| crystal | symmetry | case | functional | result |
|---|---|---|---|---|
| Sn3Pb3Si2 | P3m1 | - | PET-OMAD-S (machine-learned potential) | softest optical mode frequency at q = 0 (negative if unstable) 15.85 cm^-1 |
| RuCo7 | Amm2 | -1% axial strain in the [010] direction | SevenNet-l3i5 (machine-learned potential) | ΔE vs. the undeformed cell 1.019 meV/atom; uniaxial normal stress (compression negative) -2.878 GPa |
| Cs2Se3 | Cmc21 | - | GGA-PBEsol | bulk modulus K 12 GPa |
| Ta3VO10 | Pm | -1% uniaxial strain along [010] | PET-OMat-S (machine-learned potential) | ΔE vs. the undeformed cell 0.989 meV/atom; uniaxial normal stress (compression negative) -2.265 GPa |